Calculated properties

We ran ωB97M-V/C-PCM//B3LYP-D4 on the aqueous cleavage of the Ge-Si bond of Ge(OSiH3)2(SiH3)-SiH3 (a cluster model of SiGe under its native oxide) by F⁻ (microsolvated by 3 extra waters, 1 mol/L etchant, associative route) (remark: this method missed its lab check) and found that its free energy of the pre-reaction complex with respect to the isolated reactants at 25 °C is 15.4 kJ mol⁻¹, its free energy of intermediate 1 (adduct) at 25 °C with respect to the separated reactants is 15.0 kJ mol⁻¹, its Gibbs energy of the second transition state relative to the separated reactants (Ge-O forms and Ge-Si breaks, 25 °C) is 127.8 kJ/mol, its G(INT2) − G(separated reactants) at 25 °C (bond broken, new group on the center) is 116.6 kJ mol⁻¹ and its Gibbs free energy change from the separated reactants to the product complex at 25 °C is -17.4 kJ mol⁻¹.

We ran ωB97M-V/C-PCM//B3LYP-D4 on aqueous Si-C hydrolysis of low-k OSG (cluster model SiF$_3$-CH$_3$) (+4 explicit H2O, pure H2O, associative) (remark: this method missed its lab check) and found that its free energy of the pre-reaction complex with respect to the isolated reactants at 25 °C is 35.6 kJ mol⁻¹, its Gibbs free energy of the first transition state (Si-O bond formation) relative to the separated reactants at 25 °C is 47.3 kJ mol⁻¹, its free energy of intermediate 1 (adduct) at 25 °C with respect to the separated reactants is 37.5 kJ mol⁻¹, its ΔG of TS2 vs. separated reactants (H transfer, 25 °C) is 45.0 kJ mol⁻¹, its ΔG(separated reactants → adduct Int2) at 25 °C is 47.7 kJ mol⁻¹ and its Gibbs energy of the third transition state relative to the separated reactants (Si-C breaks and H transfer, 25 °C) is 159.7 kJ/mol.

We ran ωB97M-V/C-PCM//B3LYP-D4 on the aqueous cleavage of the B-O bond of B(OH)2-OSi(OH)3 (a cluster model of borosilicate glass) by water (helped by acetic acid) (microsolvated by 3 extra waters, 1 mol/L etchant, associative route) (remark: this method missed its lab check) and found that its free energy of the pre-reaction complex with respect to the isolated reactants at 25 °C is 10.2 kJ mol⁻¹, its Gibbs free energy of the first transition state (B-O bond formation) relative to the separated reactants at 25 °C is 44.5 kJ mol⁻¹, its free energy of intermediate 1 (adduct) at 25 °C with respect to the separated reactants is 28.5 kJ mol⁻¹, its ΔG(separated reactants → adduct Int2) at 25 °C is 48.1 kJ mol⁻¹, its Gibbs free energy of TS3 (B-O bond cleavage) relative to the separated reactants at 25 °C is 49.6 kJ mol⁻¹ and its Gibbs free energy change from the separated reactants to the product complex at 25 °C is 22.0 kJ mol⁻¹.

We ran ωB97M-V/C-PCM//B3LYP-D4 on the aqueous cleavage of the Si-O bond of Si(CH3)3-OSi(OH)3 (a cluster model of a silylated oxide or low-k film) by NH3 (explicit solvation by 3 extra waters, 1 molar etchant, direct channel, not via an adduct) (remark: this method missed its lab check) and found that its free energy of the pre-reaction complex with respect to the isolated reactants at 25 °C is 35.5 kJ mol⁻¹, its free-energy barrier from the separated reactants for Si–N bond formation and Si–O bond cleavage at 25 °C is 124.1 kJ mol⁻¹ and its Gibbs free energy change from the separated reactants to the product complex at 25 °C is 90.7 kJ mol⁻¹.

We ran r2SCAN-D4/SMD//B3LYP-D4 on the aqueous cleavage of the Si-Si bond of SiH(OSiH3)2-SiH3 (a cluster model of silicon's native oxide) by water (3 further explicit waters, in pure water, associative path) (remark: this method missed its lab check) and found that its free energy of the pre-reaction complex with respect to the isolated reactants at 25 °C is 25.7 kJ mol⁻¹, its ΔG$_{TS1}$ vs. isolated reactants (Si–O bond making plus 2 H transfers, T = 25 °C) is 69.6 kJ mol⁻¹, its free energy of intermediate 1 (adduct) at 25 °C with respect to the separated reactants is 64.5 kJ mol⁻¹, its ΔG$_{TS2}$ (Si-Si breaking, T = 25 °C, relative to the free reactants) is 92.9 kJ mol⁻¹, its G(INT2) − G(separated reactants) at 25 °C (bond broken, new group on the center) is 57.1 kJ mol⁻¹ and its Gibbs free energy change from the separated reactants to the product complex at 25 °C is -101.6 kJ mol⁻¹.

When the aqueous cleavage of the Si-Si bond of Si(OH)-Si under the dimer of a nine-atom cage cut from Si(100) and capped with H (a cluster model of silicon) by water (3 further explicit waters, in pure water, direct path with no adduct) is calculated with ωB97M-V/C-PCM//B3LYP-D4 (remark: this method missed its lab check), the free energy of the pre-reaction complex with respect to the isolated reactants at 25 °C is 16.3 kJ mol⁻¹, the G$_{rel}$ of TS1 (Si-O formation, Si-Si scission, H transfer, T = 25 °C, isolated reactants as zero) is 100.6 kJ mol⁻¹, the relative Gibbs energy ΔG of the intermediate (bond cleaved, incoming group bound to the central atom, 25 °C, separated reactants as zero) is 92.6 kJ mol⁻¹, the G(TS2, 2 H transfers) − G(separated reactants) at 25 °C is 93.0 kJ mol⁻¹ and the Gibbs free energy change from the separated reactants to the product complex at 25 °C is -75.2 kJ mol⁻¹.

When the oxidation by aqueous H$_2$SO$_5$ of the Si–Si bond in silicon modeled as a Si(SiH$_3$)$_2$(OH)–SiH$_3$ cluster (1 mol dm⁻³ preassociated etchant, 3 further water molecules treated explicitly, oxidation in more than one elementary step) is calculated with PBE0-D3(BJ)/SMD//B3LYP-D4 (remark: this method missed its lab check), the free energy of the pre-reaction complex with respect to the isolated reactants at 25 °C is 10.2 kJ mol⁻¹, the ΔG$_{TS1}$ referenced to the separate reactants (Si–O bond making and H transfer, T = 25 °C) is 77.4 kJ mol⁻¹, the relative Gibbs energy of the intermediate adduct (25 °C, separated reactants taken as zero) is 75.0 kJ mol⁻¹, the Gibbs free energy of TS2 (Si–O formation, Si–Si and O–O cleavage, H transfer) relative to the separated reactants at 25 °C is 85.3 kJ mol⁻¹ and the Gibbs free energy change from the separated reactants to the product complex at 25 °C is -488.5 kJ mol⁻¹.

We ran ωB97M-V/SMD//B3LYP-D4 on the aqueous cleavage of the Si-Si bond of SiH2-SiH2 in the ring SiH2(SiH2)5 (a cluster model of amorphous silicon) by OH⁻ (3 further explicit waters, etchant at 1 mol/L, associative path) (remark: this method missed its lab check) and found that its free energy of the pre-reaction complex with respect to the isolated reactants at 25 °C is 29.6 kJ mol⁻¹, its Gibbs free energy of the first transition state (Si-O bond formation) relative to the separated reactants at 25 °C is 49.7 kJ mol⁻¹, its free energy of intermediate 1 (adduct) at 25 °C with respect to the separated reactants is 27.4 kJ mol⁻¹, its ΔG$_{TS2}$ (Si-Si breaking, T = 25 °C, relative to the free reactants) is 52.5 kJ mol⁻¹, its G(INT2) − G(separated reactants) at 25 °C (bond broken, new group on the center) is 23.4 kJ mol⁻¹ and its relative Gibbs energy of the third transition state (hydrogen transfer, 25 °C, separated reactants = 0) is 31.9 kJ mol⁻¹.

We ran ωB97M-V/SMD//B3LYP-D4 on the aqueous cleavage of the Si-N bond of Si(OH)3-NHSiH3 (a cluster model of silicon nitride) by acetic acid (3 further explicit waters, etchant at 1 mol/L, associative path) (remark: this method missed its lab check) and found that its free energy of the pre-reaction complex with respect to the isolated reactants at 25 °C is 17.1 kJ mol⁻¹, its Gibbs free energy of the first transition state (Si-O bond formation) relative to the separated reactants at 25 °C is 52.6 kJ mol⁻¹, its relative Gibbs energy of the intermediate adduct (25 °C, separated reactants taken as zero) is 18.4 kJ mol⁻¹, its relative free energy of TS2 at 25 °C (Si-N cleavage, separated reactants taken as zero) is 33.5 kJ mol⁻¹ and its Gibbs free energy change from the separated reactants to the product complex at 25 °C is 2.8 kJ mol⁻¹.

When Si–O bond cleavage in SiF$_3$-OSiH$_3$ (a cluster model of SiO$_2$) by H$_3$PO$_4$ in aqueous solution (microsolvated by 3 extra waters, 1 mol/L etchant, associative route) is calculated with ωB97M-V/SMD//B3LYP-D4 (remark: this method missed its lab check), the free energy of the pre-reaction complex with respect to the isolated reactants at 25 °C is 25.5 kJ mol⁻¹, the free energy of intermediate 1 (adduct) at 25 °C with respect to the separated reactants is 16.9 kJ mol⁻¹, the ΔG of TS2 vs. separated reactants (Si–O formation, 25 °C) is 27.4 kJ mol⁻¹, the ΔG(separated reactants → adduct Int2) at 25 °C is 12.9 kJ mol⁻¹, the G$_{rel}$ of the 3rd intermediate (adduct, T = 25 °C, zero at isolated reactants) is 20.7 kJ mol⁻¹ and the free energy of the fourth transition state (Si–O bond breaking with hydrogen transfer) with respect to the isolated reactants at 25 °C is 49.6 kJ mol⁻¹.

We ran PBE0-D3(BJ)/SMD//B3LYP-D4 on the aqueous cleavage of the Si-O bond of Si(OH)2F-OSiH3 (a cluster model of SiO2) by water (helped by NH4⁺) (3 further explicit waters, etchant at 1 mol/L, associative path) (remark: this method missed its lab check) and found that its free energy of the pre-reaction complex with respect to the isolated reactants at 25 °C is 9.9 kJ mol⁻¹, its Gibbs free energy of the first transition state (Si-O bond formation) relative to the separated reactants at 25 °C is 51.7 kJ mol⁻¹, its free energy of intermediate 1 (adduct) at 25 °C with respect to the separated reactants is 41.7 kJ mol⁻¹, its ΔG(separated reactants → adduct Int2) at 25 °C is 53.5 kJ mol⁻¹, its G$_{rel}$ of the 3rd intermediate (adduct, T = 25 °C, zero at isolated reactants) is 52.7 kJ mol⁻¹ and its relative Gibbs energy of TS4 (Si-O bond breaking, 25 °C, separated reactants set to zero) is 60.0 kJ mol⁻¹.

We ran ωB97M-V/SMD//B3LYP-D4 on the H$_3$PO$_4$-induced splitting of the Si–N bond in a water-solvated silicon nitride cluster (Si(OH)$_3$-N(SiH$_3$)$_2$) (microsolvated by 3 extra waters, 1 mol/L etchant, associative route) (remark: this method missed its lab check) and found that its free energy of the pre-reaction complex with respect to the isolated reactants at 25 °C is 33.5 kJ mol⁻¹, its Gibbs free energy of the first transition state (Si-O bond formation) relative to the separated reactants at 25 °C is 72.1 kJ mol⁻¹, its relative Gibbs energy of the intermediate adduct (25 °C, separated reactants taken as zero) is 29.3 kJ mol⁻¹, its relative free energy of TS2 at 25 °C (Si-N cleavage, separated reactants taken as zero) is 29.9 kJ mol⁻¹ and its Gibbs free energy change from the separated reactants to the product complex at 25 °C is -0.5 kJ mol⁻¹.

We ran ωB97M-V/C-PCM//B3LYP-D4 on the aqueous Si(OH)$_3$-OSiF$_3$ + F⁻ reaction (Si–O cleavage, SiO$_2$ cluster model) (microsolvated by 3 extra waters, 1 mol/L etchant, associative route) (remark: this method missed its lab check) and found that its free energy of the pre-reaction complex with respect to the isolated reactants at 25 °C is -1.1 kJ mol⁻¹, its Gibbs free energy of the first transition state (Si-F bond formation) relative to the separated reactants at 25 °C is 20.0 kJ mol⁻¹, its relative Gibbs energy of the intermediate adduct (25 °C, separated reactants taken as zero) is -8.7 kJ mol⁻¹, its relative free energy of TS2 at 25 °C (Si-O cleavage, separated reactants taken as zero) is 17.0 kJ mol⁻¹ and its Gibbs free energy change from the separated reactants to the product complex at 25 °C is -17.5 kJ mol⁻¹.

We ran r2SCAN-D4/SMD//B3LYP-D4 on the aqueous cleavage of the Si-C bond of Si(OH)3-CH2Cl (a cluster model of a low-k film, as made or after a plasma) by acid hydrolysis with H3O⁺ (explicit solvation by 3 extra waters, 1 molar etchant, direct channel, not via an adduct) (remark: this method missed its lab check; probably too high, as the hydronium must stay beside the bond) and found that its free energy of the pre-reaction complex with respect to the isolated reactants at 25 °C is 22.5 kJ mol⁻¹, its Gibbs energy of the transition state relative to the separated reactants (Si-O forms, Si-C breaks and 2 H transfers, 25 °C) is 179.1 kJ/mol and its Gibbs free energy change from the separated reactants to the product complex at 25 °C is -58.6 kJ mol⁻¹.

When Al–O bond cleavage in Al(OH)$_2$(H$_2$O)-OAl(OH)$_2$(H$_2$O) (a cluster model of Al$_2$O$_3$) by HBr in aqueous solution (microsolvated by 3 additional H2O, c(preassociated etchant) = 1 mol/L, direct path without an adduct) is calculated with PBE0-D3(BJ)/SMD//B3LYP-D4 (remark: this method missed its lab check; includes the metal's uptake of water; the metal may hold too few waters; forms with a further bridge, which can be much lower, were left out), the free energy of the pre-reaction complex with respect to the isolated reactants at 25 °C is -31.6 kJ mol⁻¹, the free-energy barrier from the separated reactants for Al–Br bond formation and Al–O bond cleavage at 25 °C is 22.2 kJ mol⁻¹ and the Gibbs free energy change from the separated reactants to the product complex at 25 °C is -5.8 kJ mol⁻¹.

When the aqueous cleavage of the Si-H bond of Si(SiH3)(OH)2-H (a cluster model of silicon) by water (3 further explicit waters, in pure water, associative path) is calculated with r2SCAN-D4/SMD//B3LYP-D4 (remark: this method missed its lab check), the free energy of the pre-reaction complex with respect to the isolated reactants at 25 °C is 2.5 kJ mol⁻¹, the relative Gibbs energy of the intermediate adduct (25 °C, separated reactants taken as zero) is 74.3 kJ mol⁻¹, the G$_{rel}$ of the second TS (Si–H bond rupture with H transfer, 25 °C, zero at the isolated reactants) is 69.3 kJ mol⁻¹ and the Gibbs free energy change from the separated reactants to the product complex at 25 °C is -79.5 kJ mol⁻¹.

When Si-Si bond cleavage in SiH$_2$(SiH$_3$)-SiH$_3$ (a cluster model of silicon) by HF in aqueous solution (no further explicit waters, etchant at 1 mol/L, direct path with no adduct) is calculated with r2SCAN-D4/SMD//B3LYP-D4 (remark: this method missed its lab check), the free energy of the pre-reaction complex with respect to the isolated reactants at 25 °C is 18.8 kJ mol⁻¹, the Gibbs energy of the transition state relative to the separated reactants (Si-F forms, Si-Si breaks and H transfer, 25 °C) is 174.6 kJ/mol and the Gibbs free energy change from the separated reactants to the product complex at 25 °C is -72.1 kJ mol⁻¹.

When the aqueous oxidation of the Si-Si bond of SiF3-SiH3 (a cluster model of silicon) by peracetic acid (3 further explicit waters, etchant at 1 mol/L, multistep oxidation) is calculated with r2SCAN-D4/SMD//B3LYP-D4 (remark: this method missed its lab check), the free energy of the pre-reaction complex with respect to the isolated reactants at 25 °C is 25.3 kJ mol⁻¹, the ΔG$_{TS1}$ referenced to the separate reactants (Si–O bond making and H transfer, T = 25 °C) is 27.9 kJ mol⁻¹, the relative Gibbs energy of the intermediate adduct (25 °C, separated reactants taken as zero) is 11.8 kJ mol⁻¹, the Gibbs free energy of TS2 (Si–O formation, Si–Si and O–O cleavage, H transfer) relative to the separated reactants at 25 °C is 3.5 kJ mol⁻¹ and the Gibbs free energy change from the separated reactants to the product complex at 25 °C is -512.3 kJ mol⁻¹.

We ran r2SCAN-D4/SMD//B3LYP-D4 on the Ge(GeH$_3$)$_2$(SiH$_3$)-H + HO$_2$⁻ reaction (Ge-H oxidation in water, cluster model of SiGe) (one-step oxidation pathway at c$_{etchant}$ = 1 M, model with 3 additional explicit H₂O) (remark: this method missed its lab check) and found that its free energy of the pre-reaction complex with respect to the isolated reactants at 25 °C is 14.4 kJ mol⁻¹, its relative free energy of the TS (Ge-H and O-O cleavage with Ge-O and H-O formation, separated reactants = 0, 25 °C) is 66.7 kJ mol⁻¹ and its Gibbs free energy change from the separated reactants to the product complex at 25 °C is -332.6 kJ mol⁻¹.

When the aqueous cleavage of the Si-Si bond of SiF-Si under the dimer of a nine-atom cage cut from Si(100) and capped with H (a cluster model of silicon) by F⁻ (microsolvated by 3 extra waters, 1 mol/L etchant, associative route) is calculated with r2SCAN-D4/SMD//B3LYP-D4 (remark: this method missed its lab check), the free energy of the pre-reaction complex with respect to the isolated reactants at 25 °C is 28.3 kJ mol⁻¹, the free energy of intermediate 1 (adduct) at 25 °C with respect to the separated reactants is 16.8 kJ mol⁻¹, the G(INT2) − G(separated reactants) at 25 °C (bond broken, new group on the center) is 54.5 kJ mol⁻¹, the G$_{rel}$ of intermediate 3 (bond cleaved, new substituent on the central atom, 25 °C, zero at isolated reactants) is 56.7 kJ mol⁻¹, the free energy of the H-transfer transition state TS4 relative to the isolated reactants at 25 °C is 51.4 kJ mol⁻¹ and the Gibbs free energy change from the separated reactants to the product complex at 25 °C is -78.9 kJ mol⁻¹.

When the wet-etch step in which OH⁻(aq) breaks the Si-Si bond of SiH$_2$(OH)-Si(GeH$_3$)$_3$ (cluster model of SiGe) (microsolvated by 3 extra waters, 1 mol/L etchant, associative route) is calculated with r2SCAN-D4/SMD//B3LYP-D4 (remark: this method missed its lab check), the free energy of the pre-reaction complex with respect to the isolated reactants at 25 °C is -14.5 kJ mol⁻¹, the Gibbs free energy of the first transition state (Si-O bond formation) relative to the separated reactants at 25 °C is 38.1 kJ mol⁻¹, the free energy of intermediate 1 (adduct) at 25 °C with respect to the separated reactants is 15.7 kJ mol⁻¹, the G(INT2) − G(separated reactants) at 25 °C (bond broken, new group on the center) is -33.4 kJ mol⁻¹, the relative Gibbs energy of the third transition state (hydrogen transfer, 25 °C, separated reactants = 0) is -28.3 kJ mol⁻¹ and the Gibbs free energy change from the separated reactants to the product complex at 25 °C is -90.7 kJ mol⁻¹.

We ran ωB97M-V/SMD//B3LYP-D4 on HCl-induced Ge–O bond rupture in the germanium model cluster Ge(GeH$_3$)$_3$–OH in aqueous media (microsolvated by 3 additional H2O, c(preassociated etchant) = 1 mol/L, direct path without an adduct) (remark: this method missed its lab check) and found that its free energy of the pre-reaction complex with respect to the isolated reactants at 25 °C is 3.8 kJ mol⁻¹, its Gibbs energy of activation Δ‡G with respect to the separate reactants (Ge-Cl forms as Ge-O breaks, transfer of 2 H, T = 25 °C) is 24.0 kJ mol⁻¹ and its Gibbs free energy change from the separated reactants to the product complex at 25 °C is -17.2 kJ mol⁻¹.

When Ga–P bond cleavage in Ga(OH)$_2$(H$_2$O)-PH$_2$ (a cluster model of GaP) by HBr in aqueous solution (1 M pre-complexed etchant, +3 explicit H2O, new metal-ligand bond forms first) is calculated with ωB97M-V/C-PCM//B3LYP-D4 (remark: this method missed its lab check; includes the metal's uptake of water; the metal may hold too few waters), the free energy of the pre-reaction complex with respect to the isolated reactants at 25 °C is -36.4 kJ mol⁻¹, the Gibbs free energy of the first transition state (Ga-Br bond formation) relative to the separated reactants at 25 °C is -26.2 kJ mol⁻¹, the free energy of intermediate 1 (bond not yet cleaved, new ligand other than water bound to the metal) at 25 °C with respect to the separated reactants is -60.2 kJ mol⁻¹, the G(TS2, 3 H transfers) − G(separated reactants) at 25 °C is 12.1 kJ mol⁻¹, the ΔG of the second intermediate vs. separated reactants (bond intact, new ligand other than H2O on the metal, 25 °C) is -38.5 kJ mol⁻¹ and the Gibbs free energy change from the separated reactants to the product complex at 25 °C is -55.8 kJ mol⁻¹.

We ran LC-ωPBE-D3(BJ)/SMD//B3LYP-D4 on the aqueous cleavage of the Si-N bond of Si(OSiH3)3-NHSiH3 (a cluster model of silicon oxynitride) by acid hydrolysis with H3O⁺ (3 further explicit waters, etchant at 1 mol/L, associative path) (remark: this method missed its lab check) and found that its free energy of the pre-reaction complex with respect to the isolated reactants at 25 °C is 36.3 kJ mol⁻¹, its Gibbs free energy of the first transition state (Si-O bond formation) relative to the separated reactants at 25 °C is 54.5 kJ mol⁻¹, its relative Gibbs energy of the intermediate adduct (25 °C, separated reactants taken as zero) is 35.4 kJ mol⁻¹, its ΔG‡ of the second TS (Si–N scission with H transfer, 25 °C) measured from the separated reactants is 51.1 kJ mol⁻¹ and its Gibbs free energy change from the separated reactants to the product complex at 25 °C is -21.7 kJ mol⁻¹.

We ran LC-ωPBE-D3(BJ)/SMD//B3LYP-D4 on cleavage of the Si–O bond in Si(CH$_3$)$_3$-OSiH$_3$, a molecular model of low-k organosilicate glass, by the NH$_2$O⁻ ion in water (microsolvated by 3 extra waters, 1 mol/L etchant, associative route) (remark: this method missed its lab check) and found that its free energy of the pre-reaction complex with respect to the isolated reactants at 25 °C is 32.8 kJ mol⁻¹, its Gibbs free energy of the first transition state (Si-O bond formation) relative to the separated reactants at 25 °C is 53.3 kJ mol⁻¹, its relative Gibbs energy of the intermediate adduct (25 °C, separated reactants taken as zero) is 48.2 kJ mol⁻¹, its relative free energy of TS2 at 25 °C (Si-O cleavage, separated reactants taken as zero) is 64.2 kJ mol⁻¹ and its Gibbs free energy change from the separated reactants to the product complex at 25 °C is 13.2 kJ mol⁻¹.

We ran ωB97M-V/C-PCM//B3LYP-D4 on the aqueous cleavage of the B-O bond of B(OH)2-OSi(OH)3 (a cluster model of borosilicate glass) by OH⁻ (3 further explicit waters, etchant at 1 mol/L, associative path) (remark: this method missed its lab check) and found that its free energy of the pre-reaction complex with respect to the isolated reactants at 25 °C is -31.7 kJ mol⁻¹, its ΔG$_{TS1}$ referenced to the separate reactants (B–O bond making and H transfer, T = 25 °C) is 14.5 kJ mol⁻¹, its relative Gibbs energy of the intermediate adduct (25 °C, separated reactants taken as zero) is -35.6 kJ mol⁻¹, its relative free energy of TS2 at 25 °C (B-O cleavage, separated reactants taken as zero) is 9.5 kJ mol⁻¹ and its Gibbs free energy change from the separated reactants to the product complex at 25 °C is -32.4 kJ mol⁻¹.

We ran DLPNO-CCSD(T)/CBS//B3LYP-D4 plus ωB97M-V/SMD solvation on the aqueous cleavage of the Si-O bond of SiF3-OH by OH⁻ (microsolvated by 3 extra waters, 1 mol/L etchant, associative route) (remark: this method missed its lab check) and found that its free energy of the pre-reaction complex with respect to the isolated reactants at 25 °C is -49.0 kJ mol⁻¹, its ΔG$_{TS1}$ vs. isolated reactants (Si–O bond making plus 2 H transfers, T = 25 °C) is 6.5 kJ mol⁻¹, its free energy of intermediate 1 (adduct) at 25 °C with respect to the separated reactants is -74.6 kJ mol⁻¹, its ΔG of TS2 vs. separated reactants (Si–O formation, 25 °C) is -32.4 kJ mol⁻¹, its ΔG(separated reactants → adduct Int2) at 25 °C is -33.4 kJ mol⁻¹ and its relative free energy of TS3 (2 H transfers, 25 °C, isolated reactants = 0) is 5.7 kJ mol⁻¹.

We ran PBE0-D3(BJ)/SMD//B3LYP-D4 on Ge–Te bond cleavage in GeH$_2$(OH)-TeGeH$_3$ (a cluster model of GeTe) by H$_3$PO$_4$ in aqueous solution (explicit solvation by 3 extra waters, 1 molar etchant, direct channel, not via an adduct) (remark: this method missed its lab check) and found that its free energy of the pre-reaction complex with respect to the isolated reactants at 25 °C is 6.9 kJ mol⁻¹ and its Gibbs free energy change from the separated reactants to the product complex at 25 °C is 52.9 kJ mol⁻¹.

When the cleavage of the Si–N bond by aqueous OH⁻ in the Si(CH$_3$)$_3$-NHSiH$_3$ cluster model of SiCN (microsolvated by 3 extra waters, 1 mol/L etchant, associative route) is calculated with ωB97M-V/SMD//B3LYP-D4 (remark: this method missed its lab check), the free energy of the pre-reaction complex with respect to the isolated reactants at 25 °C is 27.6 kJ mol⁻¹, the Gibbs free energy of the first transition state (Si-O bond formation) relative to the separated reactants at 25 °C is 81.4 kJ mol⁻¹, the relative Gibbs energy of the intermediate adduct (25 °C, separated reactants taken as zero) is 76.7 kJ mol⁻¹, the ΔG‡ of the second TS (Si–N scission with H transfer, 25 °C) measured from the separated reactants is 92.5 kJ mol⁻¹ and the Gibbs free energy change from the separated reactants to the product complex at 25 °C is -11.3 kJ mol⁻¹.

When the aqueous cleavage of the Si-C bond of Si(OH)3-CH2SiH3 (a cluster model of SiC or SiCO) by water (1 further explicit water, in pure water, direct path with no adduct) is calculated with ωB97M-V/C-PCM//B3LYP-D4 (remark: this method missed its lab check), the free energy of the pre-reaction complex with respect to the isolated reactants at 25 °C is 15.4 kJ mol⁻¹, the Gibbs energy of the transition state relative to the separated reactants (Si-O forms, Si-C breaks and H transfer, 25 °C) is 197.4 kJ/mol and the Gibbs free energy change from the separated reactants to the product complex at 25 °C is -59.6 kJ mol⁻¹.

We ran r2SCAN-D4/SMD//B3LYP-D4 on the wet-etch step in which aqueous HF cleaves the Ge-H bond of SiGe (modeled as the cluster Ge(GeH$_3$)$_2$(SiH$_3$)-H) (explicit solvation by 3 extra waters, 1 molar etchant, direct channel, not via an adduct) (remark: this method missed its lab check) and found that its free energy of the pre-reaction complex with respect to the isolated reactants at 25 °C is 27.9 kJ mol⁻¹, its relative Gibbs free energy of the TS for Ge–F formation, Ge–H cleavage and H transfer at 25 °C (separated reactants = 0) is 133.2 kJ mol⁻¹ and its Gibbs free energy change from the separated reactants to the product complex at 25 °C is 24.9 kJ mol⁻¹.

When the H$_3$O⁺-promoted hydrolysis of the Si–N bond of the Si3N4 model cluster Si(NH$_2$)F$_2$-NH$_2$ in water (microsolvated by 3 extra waters, 1 mol/L etchant, associative route) is calculated with ωB97M-V/C-PCM//B3LYP-D4 (remark: this method missed its lab check), the free energy of the pre-reaction complex with respect to the isolated reactants at 25 °C is 25.9 kJ mol⁻¹, the free energy of intermediate 1 (adduct) at 25 °C with respect to the separated reactants is -20.8 kJ mol⁻¹, the ΔG of TS2 vs. separated reactants (H transfer, 25 °C) is -13.6 kJ mol⁻¹, the ΔG(separated reactants → adduct Int2) at 25 °C is -21.2 kJ mol⁻¹, the G$_{rel}$ of the 3rd intermediate (adduct, T = 25 °C, zero at isolated reactants) is -21.5 kJ mol⁻¹ and the free energy of the adduct INT4 relative to the isolated reactants at 25 °C is -75.7 kJ mol⁻¹.